Simulation summary

Task: estimate the PBE0-D3(BJ)//ωB97X-D3(BJ) result for the gas-phase dissociative ionization e⁻ + SnMeEt → SnMe + C2H5⁺ + 2 e⁻ (remark: not checked against measurements).
Answer: thermochemical threshold Eth(0 K) 10.25 eV